Task: estimate the MACE-MPA-0+D3(BJ) (machine-learned potential) result for Lu2InBiO6 in R3.
Answer: heat of formation -2.7 eV atom⁻¹